Relaxed structures from a DFT study of interstitial H near the interface of Hf0.5Zr0.5O2/SiO2 on Si(001)

They can include metastable forms and reference structures, such as a clean host or a free molecule. Learned potentials proposed many of the starting structures, and made any amorphous part.

A periodic cell (H5Hf17O130Si122Zr16, charge +1), relaxed in r2SCAN:
290
Lattice="10.8885 0 0 0 10.8885 0 1.0861 -0.355 38.0228" pbc="T T T"
O 2.854 2.732 0.088
O 8.323 8.103 0.171
Si 4.029 3.862 0.257
Si 9.458 9.267 0.277
Si 1.603 1.729 0.408
Si 2.012 7.055 0.391
Si 4.112 9.386 0.401
Si 7.208 6.963 0.496
Si 7.515 1.802 0.589
Si 9.19 3.58 0.595
Si 0.251 8.158 1.545
Si 2.845 0.056 1.6
Si 5.675 2.801 1.641
Si 8.494 0.024 1.723
Si 3.045 5.466 1.715
Si 5.644 8.201 1.731
Si 0.118 2.772 1.837
Si 8.327 5.389 1.792
Si 4.282 1.391 2.965
Si 9.798 6.802 2.996
Si 1.547 9.544 2.991
Si 7.043 9.577 3.044
Si 6.938 4.115 3.15
Si 1.574 4.164 3.062
Si 4.361 6.81 3.121
Si 9.804 1.305 3.187
Si 5.645 0.043 4.374
Si 8.366 2.719 4.428
Si 2.945 2.751 4.369
Si 0.235 5.502 4.434
Si 2.932 8.201 4.374
Si 8.42 8.178 4.366
Si 0.28 -0.036 4.487
Si 5.667 5.482 4.529
Si 1.627 1.388 5.785
Si 7.001 1.378 5.771
Si 4.271 4.096 5.793
Si 9.751 4.105 5.765
Si 1.59 6.862 5.773
Si 7.078 6.851 5.802
Si 9.756 9.514 5.787
Si 4.303 9.557 5.753
Si 8.387 0.019 7.103
Si 0.235 2.748 7.123
Si 5.659 2.747 7.129
Si 2.936 5.495 7.125
Si 5.684 8.212 7.13
Si 2.975 0.035 7.153
Si 8.418 5.467 7.157
Si 0.232 8.179 7.154
Si 4.34 1.395 8.517
Si 9.74 1.383 8.47
Si 1.587 4.138 8.477
Si 7.021 4.101 8.489
Si 4.318 6.833 8.488
Si 9.773 6.828 8.527
Si 1.595 9.55 8.495
Si 7.054 9.57 8.49
Si 11.085 0.005 9.824
Si 8.37 2.731 9.846
Si 2.981 2.809 9.82
Si 5.726 0.044 9.863
Si 5.677 5.47 9.854
Si 11.132 5.467 9.875
Si 2.981 8.209 9.857
Si 8.399 8.206 9.861
Si 1.591 1.413 11.064
Si 9.711 4.114 11.181
Si 1.615 6.846 11.214
Si 7.026 6.848 11.205
Si 4.392 9.562 11.203
Si 7.053 1.38 11.285
Si 4.342 4.125 11.258
Si 9.732 9.564 11.258
Si 3.014 0.138 12.392
Si 11.08 2.685 12.422
Si 5.702 2.757 12.649
Si 2.998 5.535 12.595
Si 8.385 5.509 12.557
Si 5.727 8.197 12.633
Si 11.139 8.206 12.569
Si 8.36 -0.014 12.696
Si 1.542 4.078 13.694
Si 1.716 9.642 13.708
Si 9.813 1.355 13.928
Si 9.769 6.855 13.941
Si 4.308 1.361 13.953
Si 7.056 4.162 13.987
Si 4.312 6.908 14.044
Si 7.04 9.506 14.165
Si 0.606 0.212 15.132
Si 2.629 2.575 15.067
Si 10.965 5.216 15.082
Si 8.749 3.021 15.161
Si 3.332 8.772 15.152
Si 5.122 10.423 15.232
Si 5.912 5.763 15.33
Si 8.278 7.872 15.485
O 1.598 1.422 15.617
O 9.863 4.123 15.678
O 7.094 6.792 15.798
H 0.842 5.824 16.196
O 2.981 3.472 16.386
O 8.123 2.297 16.484
O 11.245 10.23 16.511
H 5.376 -0.066 16.648
O 2.528 8.584 16.603
O 5.237 5.322 16.752
O 8.954 8.11 16.983
Si 1.353 9.332 17.44
Si 2.57 3.461 17.947
Si 7.906 2.726 18.02
O 6.465 3.463 18.128
O 1.076 4.065 18.21
Si 5.34 4.62 18.189
O 10.046 5.962 18.151
Si 9.855 7.563 18.224
O 11.316 8.249 18.197
O 2.65 1.932 18.441
O 9.24 3.518 18.5
O 2.092 10.24 18.558
O 3.827 4.227 18.66
Si 10.492 4.528 18.779
O 7.719 1.398 18.893
Si 2.088 0.75 19.351
O 5.914 5.593 19.365
O 11.436 1.156 19.735
O 9.162 7.946 19.674
O 6.72 10.131 19.983
Si 7.612 0.585 20.259
O 10.621 4.656 20.378
O 9.16 0.197 20.657
O 2.969 0.622 20.702
Si 6.34 5.216 20.884
Si 10.524 0.962 21.032
O 7.769 4.542 21.166
Hf 6.05 8.804 21.232
Si 9.275 8.046 21.28
O 7.001 1.418 21.512
O 5.241 4.169 21.521
O 6.321 6.702 21.572
O 10.181 2.322 21.879
O 3.303 5.855 21.861
O 10.328 9.017 21.936
Zr 9.591 4.372 22.009
O 9.336 6.606 22.042
O 4.206 8.361 22.04
O 7.87 8.582 22.018
O 11.473 0.323 22.228
O 2.764 3.258 22.2
Si 3.872 4.41 22.3
O 1.636 7.831 22.312
Si 3.09 7.294 22.526
Hf 2.773 1.145 22.582
O 5.769 10.167 22.654
O 11.241 4.884 23.269
Zr 0.795 9.368 23.303
Hf 6.676 0.969 23.402
Zr 7.635 6.818 23.378
O 2.753 10.183 23.55
O 4.46 1.513 23.715
O 8.566 0.24 23.754
O 1.439 1.962 23.82
O 8.661 2.805 23.765
O 6.429 5.172 23.808
Hf 10.306 1.618 23.964
O 3.886 4.518 23.986
O 8.854 5.26 24.023
H 8.705 10.209 24.013
Zr 4.588 9.302 24.147
O 3.428 7.297 24.195
Hf 1.772 3.912 24.282
O 5.954 7.744 24.286
Zr 10.52 6.209 24.807
O 8.84 7.707 24.836
O 10.834 -0.193 24.858
O 11.581 8 24.879
O 6.558 2.176 25.027
Zr 7.585 3.963 25.059
Hf 5.056 6.021 25.063
O 6.033 10.462 25.122
O 10.948 3.15 25.391
Zr 4.556 2.48 25.575
O 1.484 5.625 25.55
O 2.669 3.062 25.972
O 5.512 4.202 26.082
O 3.72 9.167 26.145
Hf 2.239 7.481 26.183
O 6.9 6.164 26.269
O 9.781 5.979 26.644
O 3.897 6.316 26.68
O 8.565 9.824 26.667
Hf 8.358 7.617 26.814
Hf 10.54 10.42 26.855
O 1.61 0.794 27.03
O 7.925 3.687 27.037
Zr 6.614 10.458 27.013
O 4.667 1.072 27.083
O 9.974 1.441 27.116
Hf 0.912 2.7 27.205
O 1.333 9.165 27.151
Zr 3.093 10.507 27.522
O 6.583 8.522 27.578
Zr 6.524 4.949 27.961
O 9.941 7.904 28.102
O 7.182 1.129 28.194
O 1.886 6.889 28.18
O 10.351 3.875 28.288
Hf 8.855 2.462 28.432
O 2.195 3.746 28.421
O 4.839 3.727 28.494
Zr 3.299 5.451 28.581
O 8.005 6.178 28.655
Hf 9.925 5.805 28.829
O 5.191 6.322 29.03
O 5.071 10.169 28.982
O 10.521 10.335 28.955
Zr 5.571 2.046 29.145
Zr 11.577 8.486 29.168
O 2.5 9.72 29.341
Hf 5.79 8.18 29.431
O 0.853 1.838 29.477
O 7.244 3.456 29.466
O 3.741 1.404 29.821
O 10.997 6.831 30.23
O 9.15 1.819 30.338
Hf 2.311 2.891 30.288
O 7.4 8.275 30.446
O 2.907 5.042 30.468
Zr 10.799 0.45 30.705
Hf 3.698 10.374 30.7
O 9.508 4.604 30.817
O 4.604 8.6 31.047
O 11.458 9.304 31.083
O 5.78 2.438 31.252
Zr 7.879 3.2 31.497
O 1.97 0.786 31.639
O 1.02 3.621 31.719
Si 10.542 4.433 32.038
Si 7.667 8.393 32.037
O 3.454 3.268 32.146
O 7.021 4.908 32.143
O 2.394 7.163 32.296
Hf 11.067 7.776 32.312
O 9.088 7.763 32.355
O 7.438 9.945 32.409
O 9.83 0.203 32.463
Si 4.806 2.51 32.567
Zr 2.494 5.119 32.576
O 7.672 1.685 32.748
O 11.204 5.725 32.736
O 4.254 0.981 32.847
O 6.452 7.566 32.831
O 3.12 9.76 32.763
Si 8.34 0.253 33.067
Si 2.698 0.408 33.068
O 9.717 3.523 33.137
O 4.703 5.901 33.059
Hf 4.03 7.895 33.069
Si 6.356 5.915 33.187
O 5.409 3.223 33.893
O 11.163 8.698 34.042
O 1.902 0.753 34.38
O 2.416 5.199 34.527
O 7.175 5.815 34.587
O 8.177 0.038 34.674
Si 9.945 3.399 34.81
O 3.379 7.61 34.905
O 11.478 2.848 35.126
O 8.745 2.481 35.338
O 9.614 4.886 35.334
O 9.238 7.445 35.335
O 3.453 2.518 35.359
Si 1.927 1.932 35.52
Si 5.078 2.777 35.455
Si 10.725 8.13 35.486
O 6.151 1.549 35.639
Si 8.47 6.036 35.566
Si 2.415 6.449 35.563
Si 7.763 1.225 35.69
O 11.794 6.965 35.833
O 5.408 3.825 36.655
O 10.799 9.234 36.693
O 1.861 1.249 36.979
O 2.864 5.89 37.01
O 7.861 5.971 37.064
O 8.137 0.777 37.177
H 5.841 9.593 37.204
H 10.742 3.638 37.276
O 4.112 7.895 37.943

A periodic cell (H5Hf17O130Si122Zr16, net moment 1 μB), relaxed in r2SCAN:
290
Lattice="10.8885 0 0 0 10.8885 0 1.0861 -0.355 38.0228" pbc="T T T"
O 2.862 2.739 0.123
O 8.328 8.113 0.202
Si 4.039 3.868 0.266
Si 9.469 9.272 0.277
Si 1.608 1.734 0.412
Si 2.02 7.055 0.388
Si 4.12 9.391 0.409
Si 7.215 6.967 0.503
Si 7.523 1.806 0.585
Si 9.198 3.585 0.601
Si 0.258 8.157 1.546
Si 2.849 0.06 1.606
Si 5.685 2.802 1.645
Si 8.502 0.029 1.724
Si 3.051 5.47 1.721
Si 5.65 8.203 1.738
Si 0.121 2.773 1.845
Si 8.332 5.391 1.8
Si 4.289 1.393 2.969
Si 9.805 6.804 2.999
Si 1.551 9.544 2.993
Si 7.05 9.581 3.046
Si 1.579 4.167 3.066
Si 4.364 6.814 3.127
Si 9.807 1.307 3.193
Si 6.943 4.116 3.155
Si 5.649 0.043 4.377
Si 8.369 2.72 4.434
Si 2.948 2.752 4.372
Si 0.238 5.502 4.438
Si 2.934 8.203 4.379
Si 8.424 8.179 4.367
Si 0.283 -0.037 4.489
Si 5.669 5.482 4.533
Si 1.629 1.387 5.785
Si 7.003 1.378 5.775
Si 4.272 4.096 5.796
Si 9.754 4.106 5.768
Si 1.592 6.862 5.776
Si 7.081 6.851 5.803
Si 9.759 9.514 5.789
Si 4.306 9.558 5.756
Si 8.388 0.016 7.105
Si 0.236 2.745 7.125
Si 5.659 2.745 7.131
Si 2.937 5.493 7.128
Si 5.685 8.21 7.131
Si 2.975 0.033 7.154
Si 8.418 5.465 7.159
Si 0.232 8.177 7.156
Si 4.34 1.393 8.518
Si 9.739 1.381 8.472
Si 1.586 4.135 8.478
Si 7.02 4.1 8.49
Si 4.319 6.831 8.491
Si 9.772 6.825 8.528
Si 1.595 9.547 8.496
Si 7.054 9.567 8.492
Si 11.083 0.001 9.826
Si 8.367 2.727 9.847
Si 2.98 2.806 9.82
Si 5.724 0.041 9.862
Si 5.675 5.466 9.856
Si 11.128 5.463 9.875
Si 2.979 8.206 9.858
Si 8.397 8.201 9.862
Si 1.589 1.41 11.064
Si 9.706 4.11 11.181
Si 1.612 6.841 11.212
Si 7.023 6.843 11.207
Si 4.39 9.559 11.203
Si 7.049 1.376 11.286
Si 4.34 4.12 11.26
Si 9.728 9.558 11.258
Si 3.012 0.134 12.391
Si 11.075 2.68 12.418
Si 2.993 5.529 12.593
Si 8.378 5.5 12.562
Si 5.723 8.192 12.633
Si 11.134 8.197 12.568
Si 8.353 -0.022 12.695
Si 5.697 2.751 12.652
Si 1.535 4.072 13.691
Si 1.712 9.636 13.699
Si 9.807 1.347 13.92
Si 9.763 6.848 13.942
Si 4.301 1.356 13.957
Si 7.048 4.154 13.993
Si 4.306 6.903 14.039
Si 7.034 9.499 14.166
Si 0.596 0.2 15.123
Si 2.618 2.57 15.068
Si 10.959 5.207 15.083
Si 3.322 8.764 15.148
Si 8.742 3.005 15.164
Si 5.114 10.415 15.233
Si 5.898 5.755 15.333
Si 8.273 7.862 15.487
O 1.588 1.411 15.602
O 9.856 4.111 15.664
O 7.083 6.785 15.785
H 0.836 5.814 16.195
O 2.955 3.475 16.379
O 8.125 2.266 16.477
O 11.23 10.21 16.49
H 5.371 -0.075 16.647
O 2.51 8.567 16.587
O 5.211 5.327 16.747
O 8.947 8.095 16.978
Si 1.336 9.318 17.432
Si 2.548 3.452 17.947
Si 7.891 2.709 18.015
O 6.449 3.452 18.07
O 10.034 5.946 18.143
O 1.057 4.059 18.205
Si 5.327 4.608 18.183
Si 9.841 7.544 18.23
O 11.303 8.232 18.181
O 2.625 1.916 18.411
O 9.223 3.507 18.478
O 2.08 10.234 18.53
O 3.815 4.21 18.648
Si 10.473 4.514 18.796
O 7.683 1.39 18.888
Si 2.069 0.74 19.34
O 5.912 5.57 19.352
O 11.416 1.138 19.714
O 9.143 7.934 19.663
O 6.703 10.107 19.95
Si 7.592 0.557 20.251
O 10.597 4.631 20.384
O 9.147 0.179 20.624
O 2.964 0.61 20.671
Si 6.332 5.199 20.883
Si 10.506 0.946 21.021
O 7.754 4.512 21.144
Hf 6.022 8.782 21.211
Si 9.252 8.035 21.277
O 6.987 1.38 21.507
O 5.226 4.154 21.503
O 6.31 6.688 21.554
O 3.266 5.821 21.809
O 10.16 2.303 21.86
O 10.314 9.007 21.908
Zr 9.559 4.346 22.04
O 9.307 6.593 22.025
O 4.171 8.321 21.984
O 7.846 8.58 21.998
O 2.747 3.237 22.149
O 11.463 0.307 22.203
Si 3.848 4.388 22.274
O 1.606 7.807 22.293
Si 3.059 7.256 22.488
Hf 2.761 1.14 22.56
O 5.717 10.142 22.611
O 11.213 4.863 23.263
Zr 0.777 9.357 23.291
Hf 6.615 0.924 23.396
Zr 7.616 6.833 23.386
O 2.729 10.17 23.499
O 4.439 1.522 23.684
O 8.534 0.265 23.785
O 1.433 1.957 23.794
O 8.711 2.86 23.753
O 6.415 5.173 23.798
Hf 10.306 1.617 23.969
O 3.871 4.496 23.957
O 8.831 5.276 24.017
O 3.412 7.237 24.142
Zr 4.537 9.263 24.12
H 8.678 10.274 24.159
Hf 1.753 3.908 24.287
O 5.929 7.738 24.265
O 10.83 -0.197 24.846
Zr 10.499 6.213 24.799
O 8.821 7.712 24.819
O 11.562 7.995 24.862
O 6.558 2.186 24.976
Zr 7.576 3.967 25.051
Hf 5.035 6.014 25.051
O 5.942 10.482 25.077
O 10.966 3.114 25.401
O 1.457 5.608 25.525
Zr 4.555 2.492 25.562
O 2.678 3.076 25.961
O 3.628 9.062 26.031
O 5.51 4.2 26.071
Hf 2.204 7.463 26.183
O 6.879 6.191 26.265
O 9.778 5.998 26.635
O 8.588 9.794 26.641
O 3.867 6.283 26.666
Hf 8.349 7.667 26.82
Hf 10.531 10.398 26.852
O 1.694 0.783 27.018
O 7.925 3.696 27.024
Zr 6.501 10.522 27.009
O 4.72 1.171 27.132
O 10.006 1.429 27.134
Hf 0.955 2.654 27.219
O 1.321 9.142 27.154
Zr 3.196 10.444 27.494
O 6.591 8.554 27.617
Zr 6.535 4.978 27.959
O 9.95 7.909 28.108
O 7.208 1.153 28.228
O 1.86 6.859 28.182
O 10.368 3.884 28.287
Hf 8.862 2.467 28.421
O 2.225 3.74 28.426
O 4.864 3.785 28.526
Zr 3.317 5.458 28.584
O 8.021 6.184 28.659
Hf 9.946 5.818 28.809
O 5.194 6.369 29.022
O 10.535 10.338 28.965
Zr 5.578 2.058 29.134
O 5.124 10.239 29.089
Zr 11.597 8.497 29.164
O 2.54 9.695 29.325
O 0.879 1.842 29.48
O 7.266 3.481 29.467
Hf 5.826 8.211 29.452
O 3.763 1.446 29.873
O 10.994 6.852 30.247
O 9.174 1.839 30.341
Hf 2.331 2.903 30.294
O 2.906 5.058 30.48
O 7.431 8.252 30.48
Zr 10.816 0.463 30.697
Hf 3.715 10.382 30.691
O 9.52 4.614 30.836
O 4.62 8.604 31.075
O 11.491 9.321 31.089
O 5.8 2.481 31.269
Zr 7.89 3.218 31.478
O 1.989 0.799 31.655
O 1.034 3.629 31.736
Si 10.557 4.443 32.048
Si 7.685 8.405 32.065
O 3.467 3.293 32.17
O 7.05 4.931 32.162
O 2.406 7.181 32.307
Hf 11.082 7.787 32.296
O 9.106 7.786 32.405
O 7.449 9.961 32.419
O 9.848 0.21 32.467
Si 4.825 2.539 32.574
Zr 2.502 5.135 32.57
O 11.218 5.737 32.747
O 7.696 1.709 32.758
O 3.154 9.781 32.797
O 4.276 1.018 32.89
O 6.471 7.586 32.87
Si 8.357 0.272 33.06
Si 2.726 0.429 33.075
O 4.72 5.916 33.07
Hf 4.046 7.914 33.066
O 9.743 3.537 33.162
Si 6.372 5.93 33.199
O 5.424 3.252 33.911
O 11.195 8.692 34.053
O 1.923 0.773 34.391
O 2.426 5.205 34.536
O 7.186 5.821 34.608
O 8.196 0.056 34.675
Si 9.964 3.414 34.819
O 3.398 7.62 34.922
O 11.493 2.863 35.16
O 3.47 2.534 35.397
O 8.768 2.497 35.368
O 9.632 4.896 35.364
O 9.257 7.453 35.365
Si 1.944 1.946 35.526
Si 5.094 2.795 35.458
Si 10.75 8.13 35.487
Si 8.485 6.043 35.574
Si 2.434 6.457 35.56
Si 7.78 1.24 35.687
O 6.169 1.57 35.656
O 11.817 6.974 35.87
O 5.421 3.833 36.676
O 10.809 9.238 36.703
O 1.873 1.256 36.99
O 2.886 5.889 37.014
O 7.872 5.978 37.077
O 8.145 0.779 37.18
H 5.852 9.601 37.216
H 10.764 3.655 37.294
O 4.12 7.902 37.961

A periodic cell (H5Hf17O130Si122Zr16, net moment 1 μB), relaxed in r2SCAN:
290
Lattice="10.8885 0 0 0 10.8885 0 1.0861 -0.355 38.0228" pbc="T T T"
O 2.855 2.745 0.145
O 8.322 8.127 0.207
Si 4.034 3.871 0.289
Si 9.464 9.285 0.272
Si 1.595 1.743 0.417
Si 2.013 7.066 0.389
Si 4.113 9.405 0.424
Si 7.209 6.981 0.506
Si 7.514 1.812 0.577
Si 9.187 3.592 0.606
Si 0.247 8.164 1.547
Si 2.833 0.067 1.617
Si 8.488 0.035 1.723
Si 5.677 2.798 1.656
Si 3.035 5.477 1.729
Si 5.639 8.208 1.747
Si 8.317 5.397 1.804
Si 0.106 2.777 1.854
Si 4.276 1.394 2.98
Si 9.792 6.809 3.003
Si 1.536 9.546 3.002
Si 1.564 4.17 3.074
Si 4.349 6.818 3.135
Si 7.038 9.586 3.052
Si 9.789 1.31 3.199
Si 6.932 4.117 3.163
Si 5.632 0.041 4.388
Si 8.353 2.719 4.445
Si 2.932 2.752 4.38
Si 0.219 5.503 4.445
Si 2.917 8.203 4.39
Si 8.408 8.18 4.374
Si 0.262 -0.038 4.497
Si 5.651 5.481 4.54
Si 1.61 1.386 5.793
Si 6.984 1.376 5.787
Si 4.254 4.095 5.806
Si 9.736 4.105 5.78
Si 1.572 6.859 5.787
Si 7.062 6.851 5.81
Si 9.739 9.513 5.799
Si 4.288 9.557 5.768
Si 8.364 0.01 7.118
Si 0.216 2.741 7.137
Si 5.638 2.743 7.142
Si 2.913 5.486 7.139
Si 5.664 8.204 7.143
Si 2.953 0.031 7.165
Si 8.395 5.463 7.169
Si 0.208 8.172 7.168
Si 4.316 1.392 8.529
Si 9.717 1.375 8.482
Si 1.563 4.129 8.496
Si 6.999 4.096 8.503
Si 4.296 6.822 8.499
Si 9.746 6.822 8.543
Si 1.571 9.542 8.505
Si 7.03 9.56 8.509
Si 11.056 -0.009 9.836
Si 2.955 2.797 9.841
Si 5.696 0.037 9.874
Si 8.345 2.72 9.857
Si 5.649 5.459 9.87
Si 11.099 5.456 9.89
Si 2.951 8.193 9.864
Si 8.368 8.19 9.884
Si 1.561 1.395 11.078
Si 9.68 4.1 11.201
Si 1.584 6.833 11.226
Si 6.99 6.829 11.232
Si 4.356 9.547 11.204
Si 7.026 1.371 11.295
Si 4.317 4.116 11.28
Si 9.704 9.549 11.276
Si 2.97 0.101 12.404
Si 11.053 2.668 12.435
Si 2.962 5.524 12.611
Si 8.341 5.477 12.588
Si 5.68 8.192 12.642
Si 11.106 8.185 12.588
Si 8.325 -0.027 12.707
Si 5.677 2.74 12.667
Si 1.518 4.053 13.711
Si 1.671 9.621 13.743
Si 4.277 1.324 13.942
Si 9.78 1.34 13.936
Si 7.014 4.131 14.039
Si 9.73 6.832 13.953
Si 4.254 6.921 14.056
Si 6.997 9.495 14.17
Si 2.614 2.531 15.064
Si 10.935 5.194 15.086
Si 0.557 0.196 15.159
Si 8.725 2.98 15.206
Si 3.275 8.775 15.217
Si 5.85 5.77 15.326
Si 5.085 10.41 15.254
Si 8.232 7.863 15.482
O 1.565 1.401 15.621
O 9.843 4.094 15.697
O 7.054 6.776 15.781
H 0.841 5.82 16.166
O 3.041 3.376 16.387
O 8.164 2.207 16.533
O 11.182 10.24 16.546
H 5.355 -0.049 16.657
O 5.121 5.401 16.736
O 2.47 8.632 16.673
O 8.886 8.123 16.978
Si 1.268 9.353 17.514
Si 2.572 3.41 17.935
O 6.458 3.538 17.945
Si 7.855 2.722 18.037
O 10.002 5.934 17.993
O 1.051 4.006 18.064
Si 5.301 4.65 18.145
Si 9.77 7.524 18.212
O 11.215 8.251 18.227
O 2.645 1.91 18.506
O 9.215 3.492 18.516
O 3.806 4.218 18.641
Si 10.488 4.519 18.641
O 1.956 10.266 18.656
O 7.491 1.499 18.999
O 5.916 5.586 19.316
Si 2.052 0.773 19.466
O 9.019 7.766 19.659
O 11.445 1.283 19.869
O 6.672 10.088 20.006
O 10.73 4.77 20.213
Si 7.548 0.551 20.294
O 9.143 0.239 20.495
O 2.951 0.595 20.791
Si 6.364 5.199 20.828
Si 10.417 1.027 21.068
O 7.817 4.553 21.084
Si 9.201 8.01 21.259
Hf 5.999 8.804 21.326
O 5.281 4.147 21.462
O 6.359 6.665 21.539
O 10.366 8.979 21.643
O 7.091 1.231 21.677
O 3.265 5.752 21.724
Zr 9.717 4.475 21.824
O 10.045 2.406 21.912
O 4.149 8.236 21.909
O 2.816 3.155 22.134
O 9.337 6.601 22.103
O 7.856 8.582 22.07
Si 3.885 4.345 22.222
O 1.569 7.7 22.189
O 11.147 0.314 22.336
Si 3.036 7.184 22.419
O 5.448 10.247 22.613
Hf 3.108 1.058 22.691
O 11.289 4.812 23.156
Zr 0.727 9.242 23.163
O 2.631 10.011 23.329
Zr 7.573 6.628 23.376
O 4.826 1.881 23.529
Hf 6.585 0.85 23.567
O 1.642 1.821 23.801
O 3.852 4.523 23.896
O 6.444 4.994 23.876
Hf 10.454 1.567 23.966
O 8.85 4.876 23.965
O 8.431 1.956 24.051
O 3.353 7.176 24.083
O 5.878 7.6 24.111
Hf 1.822 3.845 24.201
Zr 4.468 9.208 24.201
O 11.481 7.86 24.732
Zr 10.424 6.041 24.769
O 8.728 7.477 24.828
O 10.625 10.644 24.774
O 6.38 10.134 24.913
Hf 5.019 5.92 25.045
Zr 7.512 3.606 25.081
O 3.869 0.239 25.227
O 10.984 3.078 25.282
H 8.677 9.74 25.419
O 6.502 1.73 25.505
O 1.385 5.483 25.477
Zr 4.47 2.28 25.674
O 2.655 3.076 25.964
O 5.567 4.038 26.028
Hf 2.143 7.306 26.088
O 3.721 8.683 26.088
O 6.707 6.279 26.361
O 8.692 9.74 26.388
O 3.742 6.009 26.575
O 9.807 5.981 26.655
Zr 6.44 -0.191 26.883
O 1.537 0.796 26.939
Hf 8.31 7.554 26.855
Hf 10.666 10.507 26.861
O 7.991 3.745 26.976
O 1.324 9.131 26.96
Zr 3.145 10.417 27.041
O 9.987 1.494 27.116
Hf 0.943 2.734 27.221
O 4.694 1.162 27.427
O 6.751 8.782 27.683
Zr 6.499 4.956 27.964
O 1.854 6.856 28.116
O 9.955 7.922 28.112
O 7.274 1.152 28.22
O 10.393 3.917 28.275
O 2.248 3.767 28.418
Hf 8.87 2.486 28.45
O 4.892 3.797 28.616
Zr 3.368 5.486 28.597
O 8.043 6.166 28.615
Hf 9.977 5.847 28.834
O 5.211 6.477 28.9
O 10.584 10.342 28.916
O 2.738 9.699 29.043
Zr 11.689 8.508 29.081
Zr 5.611 1.973 29.247
O 0.916 1.86 29.442
Hf 5.838 8.359 29.447
O 7.303 3.482 29.473
O 5.412 10.47 29.563
O 3.764 1.519 30.002
O 11.063 6.919 30.223
O 9.241 1.871 30.349
Hf 2.351 2.954 30.299
O 2.882 5.11 30.479
O 7.408 8.18 30.496
Hf 3.668 10.382 30.608
Zr 10.874 0.49 30.68
O 9.552 4.675 30.817
O 4.512 8.535 31.014
O 11.698 9.364 30.997
O 5.846 2.54 31.338
Zr 7.917 3.261 31.498
O 1.969 0.86 31.68
O 1.042 3.673 31.745
Si 10.577 4.505 32.045
Si 7.713 8.415 32.06
O 3.491 3.37 32.172
O 7.083 4.977 32.166
O 2.407 7.229 32.335
Hf 11.152 7.86 32.255
O 9.885 0.156 32.417
O 9.168 7.851 32.352
O 7.474 9.976 32.392
Si 4.833 2.606 32.611
Zr 2.515 5.186 32.575
O 7.783 1.726 32.742
O 11.228 5.811 32.728
O 3.206 9.843 32.776
O 6.505 7.623 32.899
Si 8.399 0.27 33.034
O 4.278 1.113 32.977
Hf 4.069 7.969 33.044
Si 2.755 0.482 33.074
O 4.737 5.962 33.056
O 9.753 3.604 33.156
Si 6.384 5.964 33.205
O 5.439 3.331 33.942
O 11.209 8.731 34.036
O 1.935 0.791 34.396
O 2.434 5.234 34.538
O 7.197 5.838 34.613
O 8.233 0.075 34.653
Si 9.982 3.448 34.815
O 3.419 7.651 34.91
O 11.507 2.891 35.153
O 8.787 2.52 35.349
O 9.267 7.478 35.348
O 3.482 2.561 35.418
O 9.648 4.922 35.377
Si 1.956 1.966 35.525
Si 5.108 2.821 35.471
Si 10.759 8.161 35.468
O 6.191 1.594 35.631
Si 8.497 6.069 35.573
Si 2.451 6.495 35.551
Si 7.802 1.26 35.661
O 11.833 7.014 35.856
O 5.434 3.836 36.708
O 10.802 9.256 36.698
O 1.868 1.279 36.993
O 2.888 5.916 37.007
O 7.877 6.003 37.074
O 8.156 0.801 37.159
H 5.848 9.619 37.235
H 10.759 3.659 37.3
O 4.113 7.916 37.975
